Calculated properties

- gaseous CBrI2, name: bromodiiodomethyl radical: B2GP-PLYP-D3(BJ)//ωB97X-D3(BJ) adiabatic ionization energy 7.46 eV
- gaseous Fe(CO)3, name: tricarbonyliron: ωB97M-V//ωB97X-D3(BJ) (remark: unsure, as CCSD(T) disagrees) adiabatic ionization energy 6.62 eV
- gaseous GaMe2(NH2), name: amidodimethylgallium: B2GP-PLYP-D3(BJ)//ωB97X-D3(BJ) (remark: not checked against measurements) adiabatic ionization energy 8.56 eV
- gaseous Mg, name: magnesium atom: ωB97M-V//ωB97X-D3(BJ) (remark: not checked against measurements) adiabatic ionization energy 7.69 eV
- gaseous PdF4, name: palladium tetrafluoride: r2SCAN-D4//ωB97X-D3(BJ) (remark: not checked against measurements; a ground state's spin is unsure) adiabatic ionization energy (the cation is in loosely held pieces) 13.96 eV
- gaseous GeHF, name: fluorogermylene: ωB97M-V//ωB97X-D3(BJ) (remark: not checked against measurements) adiabatic ionization energy 9.74 eV, vertical electron affinity 0.77 eV, adiabatic electron affinity 0.89 eV, anion vertical detachment energy 0.96 eV
- gaseous CdBr2, name: cadmium dibromide: r2SCAN-D4//ωB97X-D3(BJ) (remark: not checked against measurements) adiabatic ionization energy 10.08 eV, vertical electron affinity 0.75 eV, adiabatic electron affinity 1.68 eV, anion vertical detachment energy 2.64 eV
- gaseous Te(OSiMe3), name: (trimethylsiloxo)tellurium: ωB97M-V//ωB97X-D3(BJ) (remark: not checked against measurements) adiabatic ionization energy 7.93 eV
- gaseous GeHI, name: iodogermylene: ωB97M-V//ωB97X-D3(BJ) (remark: not checked against measurements) adiabatic ionization energy 8.93 eV, adiabatic electron affinity 1.52 eV
- gaseous GaF2Br, name: bromodifluorogallium: B2GP-PLYP-D3(BJ)//ωB97X-D3(BJ) (remark: not checked against measurements) adiabatic ionization energy 11.33 eV, vertical electron affinity 0.62 eV, adiabatic electron affinity 1.86 eV, anion vertical detachment energy 3.16 eV
- gaseous Pt(CO)3, name: tricarbonylplatinum: ωB97M-V//ωB97X-D3(BJ) adiabatic ionization energy 8.40 eV
- gaseous HfO, name: hafnium monoxide: B2GP-PLYP-D3(BJ)//ωB97X-D3(BJ) (remark: this method's mean absolute error is over its lab check's limit) adiabatic ionization energy 7.77 eV
- gaseous MgF2, name: magnesium difluoride: PBE0-D3(BJ)//ωB97X-D3(BJ) (remark: not checked against measurements) adiabatic ionization energy 12.44 eV, vertical electron affinity 0.47 eV, adiabatic electron affinity 0.83 eV, anion vertical detachment energy 1.47 eV
- gaseous FeMe2, name: dimethyliron: B2GP-PLYP-D3(BJ)//ωB97X-D3(BJ) (remark: not checked against measurements; spin-contaminated) adiabatic ionization energy 8.10 eV, vertical electron affinity 0.48 eV, adiabatic electron affinity 0.54 eV, anion vertical detachment energy 0.49 eV
- gaseous TiClBr2, name: dibromochlorotitanium: r2SCAN-D4//ωB97X-D3(BJ) (remark: not checked against measurements) adiabatic ionization energy 8.47 eV, vertical electron affinity 1.63 eV, adiabatic electron affinity 1.99 eV, anion vertical detachment energy 2.39 eV
- gaseous Co(NMe2), name: (dimethylamido)cobalt: r2SCAN-D4//ωB97X-D3(BJ) (remark: not checked against measurements; a ground state's spin is unsure) adiabatic ionization energy 6.64 eV, vertical electron affinity 0.86 eV, adiabatic electron affinity 0.95 eV